formula & space group & case & method & remark & result \\
\hline
4H-SiC & - & molybdenum at an interstitial site, 4H polytype, charge +1, spin 1/2, about C3v symmetry, nucleus: Si with 4 C at 1.78 to 2.06 Å and 1 Mo at 2.19 Å, 2.19 Å from the atom with the most spin, mean of 3 alike & DD-PBE0 on HSE06 geometries & the isotropic part lacks core polarization & ²⁹Si a_iso 12.9 MHz; anisotropic ²⁹Si hyperfine constant b (A∥ = a + 2b) -1.45 MHz \\
the reactant complex of the gas-phase protolysis NbCl5 + CH3C(O)OH → Nb(CH3C(O)O)Cl4 + HCl & - & singlet & r²SCAN-D4//ωB97X-D3(BJ) & not checked against measurements & ΔH_298 with respect to the isolated reactants -88.9 kJ/mol \\
splitting of chemisorbed NH3 into adsorbed NH2 and a hydrogen adatom on Si-terminated Mo5Si3(110) & - & - & harmonic transition-state theory on RPBE//rev-vdW-DF2 & - & log10 of the rate constant of the forward reaction in s⁻¹ at 200 °C 3.0; log10 of the rate constant of the forward reaction in s⁻¹ at 300 °C 4.6; log10 of the rate constant of the forward reaction in s⁻¹ at 400 °C 5.7; common logarithm of the rate constant of the back reaction in s⁻¹ per site, at 300 °C and unit coverages -1.8; log10 of the reactive sticking coefficient at 300 °C -7.8 \\
ordered Hf0.5Zr0.5O2 & Pc, No. 7 & complex formed by hydrogen at an interstitial site and a lanthanum-on-zirconium substitution, ordered alloy, ground-state structure in each charge state & HSE06 & not checked against measurements & formation energy relative to the unstrained crystal at -1.5% hydrostatic volume strain, defect charge 0 297 meV; formation energy relative to the unstrained crystal at +1.5% hydrostatic volume strain, defect charge 0 -288 meV; formation enthalpy change of the defect in charge state 0 with -2% equibiaxial strain in the (001) plane 567 meV; formation enthalpy change of the defect in charge state 0 with +2% equibiaxial strain in the (001) plane -512 meV; formation energy relative to the unstrained crystal at -1% strain under [100] uniaxial stress, defect charge 0 84 meV; formation energy relative to the unstrained crystal at +1% strain under [100] uniaxial stress, defect charge 0 -78 meV \\